Simulation summary

orthorhombic Cd-In compound CdIn (space group Pmmn, No. 59), ε$_{biax}$ = -3% in the (001) plane by PBE → density of states within about 0.2 eV of the Fermi level 0.422 states/eV per atom
orthorhombic Hf-Ta compound HfTa (space group Cmmm, No. 65), keeping the HfZr lattice by LDA (VWN) → density of states within about 0.2 eV of the Fermi level 1.823 states/eV per atom
orthorhombic Nb-Mo-Al compound Nb$_{3}$Mo$_{3}$Al$_{2}$ (space group Pmm2, No. 25) by revTPSS → density of states within about 0.2 eV of the Fermi level 0.916 states/eV per atom
tetragonal Sn-Bi compound SnBi (space group I$\bar{4}$m2, No. 119) by PBE → density of states within about 0.2 eV of the Fermi level 0.561 states/eV per atom, mean Fermi velocity 10.29 10⁵ m/s